[PBEsol on HSE06 geometries] wurtzite GaN, manganese–calcium defect pair (Mn_Ga–Ca_Ga), charge -1, spin 2, about Cs symmetry, nucleus: Ga with 4 N at 1.91 to 1.97 Å, 3.22 Å from the atom with the most spin, mean of 2 alike (remark: the sign means little, as η is near 1): CQ(⁶⁹Ga) = 9.50 MHz